Calculated properties

## InGaZnO4 (amorphous), O atom (bonded to 1 In, 1 Ga and 2 Zn; to 1 In and 2 Zn without the defect; 3.06 Å from the defect) at interstitial H (charge -1; as H on metal; nearest metals Zn at 1.7 Å, In at 1.8 Å, Zn at 2.8 Å, In at 2.8 Å and Ga at 2.9 Å)
HSE06 on r2SCAN geometries results
remark: such values missed their lab check; a learned potential made the glass; usually not the lowest form at this charge; the sign means little, as η is near 1
quadrupole coupling C_Q of ¹⁷O: 2.78 MHz

## yttrium–indium neutral-atom pair in isolation, lowest electronic state found, head-on collision, vs. center-of-mass energy
scalar-relativistic LDA results
remark: not checked against measurements
distance of closest approach (at 1 eV): 2.171 Å
distance of closest approach (at 3 eV): 2.026 Å
distance of closest approach (at 10 eV): 1.778 Å
distance of closest approach (at 30 eV): 1.503 Å
distance of closest approach (at 100 eV): 1.192 Å
distance of closest approach (at 300 eV): 0.932 Å

## ZnO [P63mc], Mn on Zn's site at the I1 stacking fault on (0001), charge 0
r2SCAN meta-GGA results
remark: not checked against measurements
segregation energy (on the site nearest the fault plane, negative if bound): -0.016 eV
change in the fault energy per 1% of sites (estimated for a dilute random solution): -0.2 mJ/m²

## the gas-phase reaction HfCpF3 → HfCpF2 + F
a collision-limit estimate on ωB97M(2)//PBE0-D3(BJ) results
remark: not checked against measurements
log10 of an upper bound on the high-pressure rate constant in s⁻¹ (200 °C): -52.8
log10 of an upper bound on the high-pressure rate constant in s⁻¹ (300 °C): -40.4
log10 of an upper bound on the high-pressure rate constant in s⁻¹ (400 °C): -31.7

## W (110), bare, reaction HfCp(OMe)3 → Hf(C5H5)(OMe)2* + OMe* (HfCp(OMe)3 = (cyclopentadienyl)trimethoxohafnium) at a full inhibitor layer of acetic acid (bound by AcOH → C2H3O2* + ½ H2; 7.4 per nm²), 1.48 nm² surface unit cell, gas-phase pressure of 10 Pa
transition-state theory on rev-vdW-DF2//r2SCAN+rVV10 results
remark: not checked against measurements; from a constrained structure, not a true saddle; the final products' energy is unknown; with estimated vibrations
log10 of the net rate per site in s⁻¹, ignoring competing reactions (150 °C): -87.4
log10 of the net rate per site in s⁻¹, ignoring competing reactions (250 °C): -71.9
log10 of the net rate per site in s⁻¹, ignoring competing reactions (350 °C): -61.3

## fluorinated monoclinic ZrO2(001) with 7.5 × 10¹⁴ bridging F atoms/cm², surface Zr atom (bonded to 4 O and 2 F; 1.1 Å below the surface's top heavy atom; one of 4 alike)
HSE06 ΔSCF on r2SCAN+rVV10 geometries results
remark: its lab check passed, but had no case like this; less sure for a transition metal in a compound
core-level Zr 3d5/2 binding-energy shift (relative to the substrate's own line): 0.19 eV

## the reaction CHCHCHC* → CCHCHC* + H* on Al/Ir-terminated IrAl(110)
optB88-vdW//rev-vdW-DF2 results
remark: the same calculation in rev-vdW-DF2 missed its lab check
activation barrier from the adsorbed reactant: 0.46 eV

## oxygen vacancy near the interface between nitrided SiO2 and the polar faces of 4H-SiC, 0.6 Å into the amorphous SiO2 from interface 2, the C face, (000-1), of 4H-SiC against nitrided SiO2, at a site bonded to 1 C + 1 Si, Fermi level at the VBM of 4H-SiC, against O2 molecules
r2SCAN meta-GGA results
remark: one site in one model; not checked against measurements
formation energy (charge 0): 2.33 eV
formation energy (charge -1): 5.55 eV
formation energy (charge -2): 10.22 eV

## free-standing (100) film of 6 cation layers cut from body-centred tetragonal (P42/mnm) AlN, indexing cell: 5.3 × 5.3 × 3.1 Å, adsorbates: none
PBEsol on r2SCAN+rVV10 geometries results
remark: not checked against measurements
surface energy (mean of both faces): 1.70 J/m²
energy relative to the bulk wurtzite (P63mc) phase: 364.8 meV per cation
energy of the crystal that it was cut from relative to the bulk wurtzite (P63mc) phase: 76.8 meV per cation
magnitude of the difference between its faces' vacuum levels: 0.00 eV

## gas-phase reaction RhCl(PF3)2 + SiH4 → RhH(PF3)2 + SiH3Cl
r2SCAN-D4//PBE0-D3(BJ) results
remark: not checked against measurements
reaction enthalpy at 298 K: 26.2 kJ/mol

## SnO2 (P42/mnm) with Nb on 2.08% of the Sn sites (5.7×10²⁰ cm⁻³), periodic array of neutral dopants, at the undoped r2SCAN lattice, no spin-orbit coupling
TASK on r2SCAN geometries results
remark: the same calculation in HSE06 missed its lab check; dopant states pin the Fermi level, so the carrier count is an estimate
calculated change in the band gap on doping (between the host-like band edges): 0.063 eV

## beryllium–osmium neutral-atom pair in isolation, lowest-energy electronic solution found, vs. two non-interacting atoms
scalar-relativistic r2SCAN results
remark: not checked against measurements; lacks spin-orbit coupling, which matters here
interaction energy (0.7 Å apart): 158.0 eV
interaction energy (0.8 Å apart): 94.05 eV
interaction energy (0.9 Å apart): 56.69 eV
interaction energy (1 Å apart): 34.85 eV
interaction energy (1.1 Å apart): 21.18 eV
interaction energy (1.2 Å apart): 12.84 eV